crystal; space group; system; functional; result
rhombohedral MoSc3O6 (21-31) surface; R-3; -; r2SCAN+U; specific surface energy 1.45 J m⁻²
monoclinic SnAs (tin arsenide); C2/m; -; r²SCAN; magnetic moment 0.00 μB per atom
MnFe3Ga; P21/m; (11-2) surface; r²SCAN; E_vac − E_F 3.83 eV
orthorhombic Al3GaAs4; Pmn21; -; r2SCAN+rVV10; enthalpy of formation -0.56 eV/atom
YGeSi; Cmcm; -; r²SCAN; enthalpy of formation -0.60 eV/atom
rhombohedral WSn2BaO6; R-3; -; r²SCAN; magnetic moment 0.00 μB per atom
orthorhombic AlAgK2Sb2; Ibam; -; r²SCAN; mean atomic volume 29.9 Å³/atom
MnAg2; Immm; -; r²SCAN; "ρλ 10.6 10⁻¹⁶ Ω m²; minimum ρλ over the transport axes 10.3 10⁻¹⁶ Ω m²; resistivity–mean free path product along the least favorable axis 11.0 10⁻¹⁶ Ω m²; transport spin polarization (negative if minority spins dominate) 52 %"